formula; symmetry; case; functional; remark; result
Ca3Ag3SbPAs; P-6; +1% biaxial strain in the (0001) plane; PBEsol; -; "a 7.229 angstrom; unit cell dimension c 4.271 angstrom; ρ_calc 5.768 g/cm³; ⟨d_NN⟩ 2.810 angstrom; shortest center-to-vertex distance in the Sb coordination polyhedron 2.824 angstrom; longest Sb bond length in the first coordination shell 3.123 angstrom"
trigonal CrNiO2; P3m1; -; AM05; -; "electronic density of states near the Fermi level (within about 0.4 eV) 0.775 states/eV per atom; DOS spin polarization near E_F -44.27 %; largest on-site spin moment 3.115 Bohr magnetons"
PbZrBr6; -; 2D form; LDA; -; IP 6.97 eV
TiGeSi2O8; Immm; -2% biaxial strain in the (100) plane; r²SCAN; -; V/N 8.6 Å³ per atom
monoclinic GeSn2S3Se3; Cm; -; r2SCAN+rVV10; -; "ρ_calc 5.035 g/cm³; ⟨d_NN⟩ 2.548 angstrom; a 19.07 angstrom; b-axis length 3.668 angstrom; unit cell dimension c 6.063 angstrom; conventional-cell β 90.30 deg"
hexagonal YPbPI2; P-6m2; -; PET-OMAD-S+D3(BJ) (machine-learned potential); without LO-TO splitting; top zone-centre optical mode 374 cm^-1
tetragonal B2Te5; I4/m; -; HSE06; -; theoretical energy gap 1.06 eV
orthorhombic NaMnHg2F7; Imma; -; r²SCAN; -; largest on-site spin moment 4.640 Bohr magnetons